Task: estimate the r²SCAN result for Sc on Hf's site next to Si on Hf's site in HfO2 (Pca21) (charge -2, C1 symmetry).
Answer: mean Si–O distance (defect Si to 3 O neighbours) 1.686 Å and total spin magnetic moment 1 μ_B

Q: What does PBEsol at r2SCAN's lattice give for silicon replacing hafnium in ordered Hf0.5Zr0.5O2 (Pc, monoclinic) (orthorhombic (polar), alternately stacked (001) planes of Hf and Zr, defect charge -1, C1 point symmetry)?
A: The mean Si–O distance (defect Si to 3 O neighbours) is 1.711 Å.